Computed values

PBEsol ΔSCF on r2SCAN+rVV10 geometries gives a surface Ir atom (bonded to 9 Ir, and to O of the adsorbate; 0.1 Å above the adsorbate-free surface's top heavy atom) beside intact adsorbed tBuOH on clean Ir(111) surface (adsorbate coverage of 0.98 per nm²) (remark: its lab check passed, but had no case like this) a core-level Ir 4f7/2 binding energy (from the Fermi level, calibrated to one measured line) of 60.62 eV and a core-level Ir 4f7/2 binding-energy shift (relative to the substrate's own line) of -0.19 eV.